{"compound": "Na2NiAlO4", "space_group": "P2/m", "method": "r2SCAN+U", "remark": "the magnetic order is undecided", "net magnetic moment [μB per atom]": 0.1}
{"compound": "Ti2MnSi2", "space_group": "Immm", "method": "r2SCAN meta-GGA", "volume [Å³ per atom]": 14}
{"compound": "LaC4", "space_group": "C2/m", "method": "r2SCAN meta-GGA", "volume [Å³ per atom]": 13}
{"compound": "NaMn2O4", "space_group": "R-3m", "method": "r2SCAN meta-GGA", "largest atomic moment [μB]": 3.98, "magnetisation [T]": 0.31, "size of the spin polarisation at Fermi level [%]": 14, "lead of parallel spins over the best other order [meV per magnetic atom]": -46.7}
{"compound": "KTcAgH9", "space_group": "Amm2", "method": "r2SCAN meta-GGA", "volume [Å³ per atom]": 10}
{"compound": "CaSn3", "space_group": "Pm-3m", "method": "the RPA on formation and cohesion (on PBEsol's orbitals)", "remark": "from white Sn", "formation energy by the RPA [eV per atom]": -0.39, "experiment": "formation enthalpy -43 kcal/mol (298 K)"}
{"compound": "TbAu2Ga7", "space_group": "I4/mmm", "method": "r2SCAN meta-GGA", "volume [Å³ per atom]": 19}
{"compound": "AgScSe2", "space_group": "P2_12_12_1", "method": "r2SCAN meta-GGA", "volume [Å³ per atom]": 22}
{"compound": "CsMnSb2", "space_group": "I4/mmm", "method": "r2SCAN+rVV10", "density [g/cm³]": 5.23, "energy above competing phases [meV/atom]": 54, "cohesive energy [eV/atom]": 2.83, "states at Fermi level [per eV per atom]": 0.40}
{"compound": "BaPdO2", "space_group": "P4/mmm", "method": "r2SCAN meta-GGA", "net magnetic moment [μB per atom]": 0.0}
{"compound": "bismuth oxide", "space_group": "Cm", "method": "optB86b-vdW", "formation energy [eV per atom]": -1.2, "experiment": "Bi2O3 (P21/c): formation enthalpy -138 kcal/mol (298 K)"}
{"compound": "Cs2WF6", "space_group": "P-3m1", "method": "r2SCAN+U", "volume [Å³ per atom]": 19}
{"compound": "SrNiO2", "space_group": "Cmcm", "method": "HSE06 hybrid DFT", "computed band gap [eV]": 2.5}
{"compound": "Y2Rh3Sn5", "space_group": "Cmc2_1", "method": "DFT (PBE)", "net magnetic moment [μB per atom]": 0.0}
{"compound": "ScCr2N3", "space_group": "P-3m1", "method": "r2SCAN+rVV10", "density [g/cm³]": 5.53, "cohesive energy [eV/atom]": 5.72}
{"compound": "Ga2CrSbTe3", "space_group": "R3m", "method": "r2SCAN+rVV10", "remark": "the magnetic order is undecided", "net magnetic moment [μB per atom]": 0.4}
{"compound": "ReIrSi2", "space_group": "P2_1", "method": "r2SCAN+rVV10", "bulk modulus [GPa]": 213}
{"compound": "ThHfBr8", "space_group": "I-4m2", "method": "r2SCAN+rVV10", "volume [Å³ per atom]": 30}
{"compound": "CsAgCl2", "space_group": "P4/mbm", "method": "DD-RSH-CAM with spin-orbit coupling", "computed band gap [eV]": 5.2, "experiment": "CsAgCl2 (Cmcm): optical gap 4.38 eV (powder, indirect, microcrystals grown with NaCl additive (Na/Ag = 0.5), Tauc plot)"}
{"compound": "CaMgSi2N4", "space_group": "Pc", "method": "r2SCAN meta-GGA", "volume [Å³ per atom]": 12}
{"compound": "Gd8O8Br3", "space_group": "C2/m", "method": "r2SCAN+rVV10", "formation energy [eV per atom]": -3.1}
{"compound": "MgCdB2O5", "space_group": "P1", "method": "r2SCAN meta-GGA", "computed band gap [eV]": 3.4}
{"compound": "KB2F7", "space_group": "Pa-3", "system": "start: r²SCAN", "method": "GW (G0W0@r2SCAN)", "computed band gap [eV]": 14.1}
{"compound": "filled skutterudite YRu4P12", "method": "r2SCAN meta-GGA", "formation energy [eV per atom]": -0.7}